Calculated properties

monoclinic ZrO$_{2}$ (P2$_{1}$/c, #14), Cl-Ga pair (Cl$_{\mathrm{O}}$–Ga$_{\mathrm{Zr}}$), charge -2, on the O site with 3 Zr at 2.05 to 2.16 Å, atom: Cl with 1 Ga at 2.54 Å, 4 Zr at 2.56 to 3.11 Å and 9 O at 2.75 to 3.10 Å, part of the defect; HSE06 ΔSCF on r2SCAN geometries (remark: such values missed their lab check, which had only other elements); Cl 2p binding energy minus that of chlorine substituting for oxygen in charge state +1 -1.35 eV
zinc-blende ZnS (F$\bar{4}$3m, #216), Cl-Na pair (Cl$_{\mathrm{S}}$–Na$_{\mathrm{Zn}}$), charge 0, atom: Cl with 3 Zn at 2.50 Å and 1 Na at 2.55 Å, part of the defect; HSE06 ΔSCF on r2SCAN geometries (remark: such values missed their lab check, which had only other elements); Cl 2p binding energy minus that of chlorine substituting for sulfur in charge state +1 -0.41 eV